Simulation summary

## Ga2Cu5Sr (space group Immm)
r2SCAN results
EFG Vzz (Sr): -4.26 ×10²¹ V/m²
quadrupole asymmetry parameter for strontium: 0.07
modulus of the strontium nuclear quadrupole coupling e²Qq/h: 31.5 MHz
highest NQR transition frequency for Sr: 5.24 MHz
EFG Vzz (Ga): -6.23 ×10²¹ V/m²
quadrupole asymmetry parameter for gallium: 0.43

## VBaKF6 (space group P3m1)
r²SCAN+U results
EFG Vzz (K): -0.57 ×10²¹ V/m²
quadrupole asymmetry parameter for potassium: 0.00
modulus of the potassium nuclear quadrupole coupling e²Qq/h: 0.830 MHz
highest NQR transition frequency for K: 0.415 MHz
EFG Vzz (Ba): -3.58 ×10²¹ V/m²
quadrupole asymmetry parameter for barium: 0.00

## Li2SiO3 (space group Cmc21)
r2SCAN results
EFG Vzz (Li): 0.182 ×10²¹ V/m²
quadrupole asymmetry parameter for lithium: 0.55
modulus of the lithium nuclear quadrupole coupling e²Qq/h: 0.176 MHz
highest NQR transition frequency for Li: 0.092 MHz
EFG Vzz (Si): -4.65 ×10²¹ V/m²
quadrupole asymmetry parameter for silicon: 0.68

## C12H15N2O4Re (space group P-1)
r²SCAN+rVV10 results
EFG Vzz (Re): 2.09 ×10²¹ V/m²
quadrupole asymmetry parameter for rhenium: 0.77
modulus of the rhenium nuclear quadrupole coupling e²Qq/h: 97.8 MHz
highest NQR transition frequency for Re: 26.9 MHz

## RuNdSi3 (space group I4mm)
r2SCAN results
EFG Vzz (Ru): -2.36 ×10²¹ V/m²
quadrupole asymmetry parameter for ruthenium: 0.00
modulus of the ruthenium nuclear quadrupole coupling e²Qq/h: 26.3 MHz
highest NQR transition frequency for Ru: 7.88 MHz

## vysotskite (palladium sulfide) (space group P42/m)
r2SCAN results
EFG Vzz (S): -4.24 ×10²¹ V/m²
quadrupole asymmetry parameter for sulfur: 0.24
modulus of the sulfur nuclear quadrupole coupling e²Qq/h: 7.11 MHz
highest NQR transition frequency for S: 3.59 MHz

## SnTl4Se3 (space group I4/mcm)
r²SCAN+rVV10 results
EFG Vzz (Tl): -15.4 ×10²¹ V/m²
quadrupole asymmetry parameter for thallium: 0.26
EFG Vzz (Sn): -3.14 ×10²¹ V/m²
quadrupole asymmetry parameter for tin: 0.00

## In2NbTi2 (space group C2/m)
r2SCAN results
EFG Vzz (Ti): 1.73 ×10²¹ V/m²
quadrupole asymmetry parameter for titanium: 0.44
modulus of the titanium nuclear quadrupole coupling e²Qq/h: 10.3 MHz
highest NQR transition frequency for Ti: 2.17 MHz
EFG Vzz (Nb): 5.87 ×10²¹ V/m²
quadrupole asymmetry parameter for niobium: 0.95